| Compound | Space group | Case | Method | Result |
|---|---|---|---|---|
| Y3PSb2 | Fmmm | - | DFT (PBEsol) | B0 72 GPa |
| Fe3Al(100) | I4/mmm | d_slab = 4.0 Å | DFT (PBEsol) | work function φ 4.75 eV |